The (001) surface of Sr2Pt2Al3 (C2/m) (film thickness 6.5 Å) was studied in r²SCAN, where its mean nearest-neighbor separation equals 2.703 Å, its extent of the slab's atomic coordinates along the surface normal equals 5.170 Å and its smallest interatomic separation equals 2.500 Å.